LaMgPt (P-62m) was studied in r²SCAN, where its electron occupation of the 5d subshell per lanthanum atom equals 2.4, its normalized first moment of the occupied La 5d projected density of states about EF equals -2.38 eV, its electron occupation of the 4f subshell per lanthanum atom equals 0.2, its normalized first moment of the occupied La 4f projected density of states about EF equals -2.15 eV, its electron occupation of the 5d subshell per platinum atom equals 9.1 and its normalized first moment of the occupied Pt 5d projected density of states about EF equals -3.42 eV.

Within r²SCAN, MnPd2As (Fm-3m) is found to have an absorption cross section per unit volume of a small sphere in water from 400 to 700 nm of 15 μm²/μm³ and an absorption cross section per unit volume of a small sphere in water from 700 to 1350 nm of 7.3 μm²/μm³.

Within r²SCAN+U, ZnCoSnF6 (P312) is found to have a mean Bader effective charge QB of Zn of 1.51 e, a mean Bader effective charge QB of Co of 1.54 e, a mean Bader effective charge QB of Sn of 1.71 e and a mean Bader effective charge QB of F of -0.79 e.

Within r²SCAN, BaCoP (P21/c) is found to have a shortest Co–P distance of 2.19 Å and a shortest Ba–Co distance of 3.18 Å.